When the reaction H2O(g) → OH* + H* (dissociative adsorption) at two top atoms that face each other across a trough (bare Si and bare Si) on otherwise H-terminated Si(110) (cell cross-section 1.25 nm² parallel to the surface) is calculated with r²SCAN+rVV10, the length of the new O-Si bond in the product is 1.67 Å and the length of the new H-Si bond in the product is 1.49 Å.